r2SCAN-D4/SMD//B3LYP-D4 predicts that Zr-O bond breaking by HF(aq) in ZrO2 modeled as a Zr(OH)3-OZr(OH)3 cluster (6 additional explicit water molecules, 1 M etchant, pathway in which the metal first binds the incoming group) (remark: this method missed its lab check; the vibrations don't confirm a saddle; the metal has fewer neighbors than in many solids, so may react far more easily than its film; the metal may hold too few waters; ωB97M-V's barriers on metals are below measured ones; forms with a further bridge, which can be much lower, were left out) has a Gibbs energy barrier at 25 °C (largest rise from the reactants or any minimum reached first) of 40.5 kJ/mol and a log10 of the Eyring rate per bond in s⁻¹ (25 °C, 1 mol/L of etchant) of 5.7. ωB97M-V/C-PCM//B3LYP-D4 predicts that wet-chemical scission of the organosilicate low-k model compound Si(OSiH3)(CH3)2–OSiH3 at its Si–O bond by HF combined with HCl in aqueous medium (3 extra explicit H2O, preassociated etchant at 1 mol/L, alternative to the lowest path found, direct route, no adduct) (remark: this method missed its lab check) has a Gibbs energy barrier at 25 °C (largest rise from the reactants or any minimum reached first) of 83.5 kJ/mol. PBE0-D3(BJ)/SMD//B3LYP-D4 gives the reaction SiH(SiH3)2-SiH3 + OH⁻ (Si-Si cleavage, aqueous, Si cluster model) (4 additional explicit H₂O, etchant at 1 mol L⁻¹, associative reaction path) (remark: this method missed its lab check) a Gibbs energy barrier at 25 °C (largest rise from the reactants or any minimum reached first) of 63.6 kJ/mol and a log10 of the Eyring rate per bond in s⁻¹ (25 °C, 1 mol/L of etchant) of 1.7. r2SCAN-D4/SMD//B3LYP-D4 predicts that the aqueous acid etch step on an oxidized Sn nitride surface (cluster Sn(OH)3-NHSn(OH)3, Sn-N bond hydrolyzed with H3O⁺) (3 additional explicit water molecules, 1 M etchant, hydrolysis) (remark: this method missed its lab check; rough, as its top isn't a saddle; the metal has fewer neighbors than in many solids, so may react far more easily than its film; the metal may hold too few waters; ωB97M-V's barriers on metals are below measured ones; forms with a further bridge, which can be much lower, were left out) has a Gibbs energy barrier at 25 °C (largest rise from the reactants or any minimum reached first) of 67.1 kJ/mol and a log10 of the Eyring rate per bond in s⁻¹ (25 °C, 1 mol/L of etchant) of 1.0. r2SCAN-D4/SMD//B3LYP-D4 gives the reaction Si(SiH3)(OH)2-SiH3 + OH⁻ (Si-Si cleavage, aqueous, Si cluster model) (no extra explicit H2O, [etchant] = 1 M, associative mechanism) (remark: this method missed its lab check; with so few waters the barrier may be far off) a Gibbs energy barrier at 25 °C (largest rise from the reactants or any minimum reached first) of 57.0 kJ/mol and a log10 of the Eyring rate per bond in s⁻¹ (25 °C, 1 mol/L of etchant) of 2.8. LC-ωPBE-D3(BJ)/SMD//B3LYP-D4 predicts that H2O2-induced Ge–Si bond oxidation with F⁻ participation in aqueous medium for a cluster mimicking SiGe (GeH2(OH)-SiH3) (cluster + 3 explicit waters, 1 mol dm⁻³ etchant as a preassociated complex, competing non-lowest path, multistep oxidation) (remark: this method missed its lab check; rough, as a constrained structure stands in for a saddle; ωB97M-V's barriers for Ge and SiGe are far above those from measured etch rates) has a Gibbs energy barrier at 25 °C (largest rise from the reactants or any minimum reached first) of 126.4 kJ/mol. LC-ωPBE-D3(BJ)/SMD//B3LYP-D4 gives the aqueous-phase oxidation of the germanium–silicon bond in GeH(SiH3)(OH)-SiH3 (a model cluster for SiGe) using H2O2 as the oxidant along with HCl (cluster + 3 explicit waters, 1 mol dm⁻³ etchant as a preassociated complex, competing non-lowest path, multistep oxidation) (remark: this method missed its lab check; ωB97M-V's barriers for Ge and SiGe are far above those from measured etch rates) a Gibbs energy barrier at 25 °C (largest rise from the reactants or any minimum reached first) of 114.8 kJ/mol. PBE0-D3(BJ)/SMD//B3LYP-D4 gives the aqueous cleavage of the Ge-Ge bond of Ge(OH)2F-GeH3 (a cluster model of germanium) by OH⁻ (3 further explicit waters, etchant at 1 mol/L, associative path) (remark: this method missed its lab check; ωB97M-V's barriers for Ge and SiGe are far above those from measured etch rates) a Gibbs energy barrier at 25 °C (largest rise from the reactants or any minimum reached first) of 84.4 kJ/mol and a log10 of the Eyring rate per bond in s⁻¹ (25 °C, 1 mol/L of etchant) of -2.0. r2SCAN-D4/SMD//B3LYP-D4 predicts that the aqueous oxidation of the Si-C bond of SiF3-CH2SiH3 (a cluster model of SiC or SiCO) by H2O2 (3 further explicit waters, etchant at 1 mol/L, multistep oxidation) (remark: this method missed its lab check) has a Gibbs energy barrier at 25 °C (largest rise from the reactants or any minimum reached first) of 74.1 kJ/mol and a log10 of the Eyring rate per bond in s⁻¹ (25 °C, 1 mol/L of etchant) of -0.2. ωB97M-V/SMD//B3LYP-D4 predicts that H3O⁺-mediated Mo–O bond hydrolysis in MoO2(OH)–OMoO2OH (MoO3 cluster model) in aqueous solution (6 additional explicit water molecules, 1 M etchant, hydrolysis) (remark: this method missed its lab check; the metal has fewer neighbors than in many solids, so may react far more easily than its film; the metal may hold too few waters; ωB97M-V's barriers on metals are below measured ones; forms with a further bridge, which can be much lower, were left out) has a Gibbs energy barrier at 25 °C (largest rise from the reactants or any minimum reached first) of 38.2 kJ/mol and a log10 of the Eyring rate per bond in s⁻¹ (25 °C, 1 mol/L of etchant) of 6.1. ωB97M-V/C-PCM//B3LYP-D4 predicts that the aqueous cleavage of the Hf-O bond of Hf(OH)3-OZr(OH)3 (a cluster model of doped or mixed HfO2) by F⁻ (3 additional explicit water molecules, 1 M etchant, pathway in which the metal first binds the incoming group) (remark: this method missed its lab check; the metal has fewer neighbors than in many solids, so may react far more easily than its film; the metal may hold too few waters; ωB97M-V's barriers on metals are below measured ones; forms with a further bridge, which can be much lower, were left out) has a Gibbs energy barrier at 25 °C (largest rise from the reactants or any minimum reached first) of 63.0 kJ/mol and a log10 of the Eyring rate per bond in s⁻¹ (25 °C, 1 mol/L of etchant) of 1.8. LC-ωPBE-D3(BJ)/SMD//B3LYP-D4 gives HO2⁻ cleavage of the Si-O bond in Si(CH3)2(OH)-OSiH3, a cluster model of low-k organosilicate glass, in aqueous solution with the O-O bond of HO2⁻ retained (3 additional explicit H₂O, etchant at 1 mol L⁻¹, associative reaction path) (remark: this method missed its lab check) a Gibbs energy barrier at 25 °C (largest rise from the reactants or any minimum reached first) of 64.5 kJ/mol and a log10 of the Eyring rate per bond in s⁻¹ (25 °C, 1 mol/L of etchant) of 1.5. PBE0-D3(BJ)/SMD//B3LYP-D4 predicts that Al–Sb bond cleavage in AlCl2(H2O)-SbH2 (a cluster model of AlSb) by OH⁻ in aqueous solution (3 additional explicit water molecules, 1 M etchant, hydrolysis) (remark: this method missed its lab check; the metal has fewer neighbors than in many solids, so may react far more easily than its film; the metal may hold too few waters; ωB97M-V's barriers on metals are below measured ones) has a Gibbs energy barrier at 25 °C (largest rise from the reactants or any minimum reached first) of 28.1 kJ/mol and a log10 of the Eyring rate per bond in s⁻¹ (25 °C, 1 mol/L of etchant) of 7.9. LC-ωPBE-D3(BJ)/SMD//B3LYP-D4 predicts that the aqueous-phase reaction of F⁻ with SiH2(SiH3)-SiH3 (Si cluster model) that breaks the Si-Si bond (6 additional explicit H₂O, etchant at 1 mol L⁻¹, associative reaction path) (remark: this method missed its lab check) has a Gibbs energy barrier at 25 °C (largest rise from the reactants or any minimum reached first) of 116.4 kJ/mol and a log10 of the Eyring rate per bond in s⁻¹ (25 °C, 1 mol/L of etchant) of -7.6. LC-ωPBE-D3(BJ)/SMD//B3LYP-D4 predicts that Si-H bond oxidation of SiF3-H by H2O2/HCl in water (3 additional explicit water molecules, 1 M preassociated etchant, stepwise oxidation) (remark: this method missed its lab check) has a Gibbs energy barrier at 25 °C (largest rise from the reactants or any minimum reached first) of 111.5 kJ/mol and a log10 of the Eyring rate per bond in s⁻¹ (25 °C, 1 mol/L of preassociated etchant) of -6.7. ωB97M-V/SMD//B3LYP-D4 gives In–O bond cleavage in InCl2(H2O)-OIn(OH)2(H2O) (a cluster model of In2O3) by HF2⁻ in aqueous solution (3 additional explicit water molecules, 1 M etchant, pathway in which the metal first binds the incoming group) (remark: this method missed its lab check; the metal has fewer neighbors than in many solids, so may react far more easily than its film; the metal may hold too few waters; ωB97M-V's barriers on metals are below measured ones; forms with a further bridge, which can be much lower, were left out) a Gibbs energy barrier at 25 °C (largest rise from the reactants or any minimum reached first) of 43.2 kJ/mol and a log10 of the Eyring rate per bond in s⁻¹ (25 °C, 1 mol/L of etchant) of 5.2.